hydroxylated m-ZrO₂(-111) slab carrying 4.5 bridging OH per nm², H2 adsorbed on a full inhibitor layer of butanethiol (bound by BuSH + OH* → C4H9S* + H2O; 3.0 per nm²), supercell area of 1.33 nm² by optB88-vdW//r2SCAN+rVV10 (remark: r2SCAN+rVV10 missed its lab check on layers' densities and losses; the reference surface relaxed to a lower form) -> adsorption energy of the intact molecule, negative when bound -0.09 eV
a-SiO₂ (4.1 OH/nm²), methoxo(methyl)bis(methylcyclopentadienyl)hafnium adsorbed, supercell area of 1.45 nm² by ωB97M-V//r2SCAN+rVV10 (remark: not checked against measurements; one patch of a glass that a learned potential made; the reference surface relaxed to a lower form; the slab has a lower form) -> adsorption energy of the intact molecule, negative when bound -1.61 eV
clean W(110) surface, tetrakis(dimethylamido)hafnium adsorbed on a full inhibitor layer of 1,3-diisopropylimidazol-2-ylidene (bound by IiPr → C9H15N2* + ½ H2; 1.3 per nm²), supercell area of 1.48 nm² by rev-vdW-DF2//r2SCAN+rVV10 (remark: not checked against measurements; the reference layer relaxed to a lower form) -> adsorption energy of the intact molecule, negative when bound -0.93 eV
a-Al₂O₃ (7.2 OH/nm²), bis(tert-butylimido)bis(dimethylamido)molybdenum adsorbed on a full inhibitor layer of (dimethylamino)trimethylsilane (bound by SiMe3(NMe2) + H* → SiC3H9* + C2H7N; 2.7 per nm²), supercell area of 1.11 nm² by r2SCAN+rVV10 (remark: not checked against measurements; crowded by its periodic images; one patch of a glass that a learned potential made; the slab has a lower form) -> adsorption energy of the intact molecule, negative when bound -0.89 eV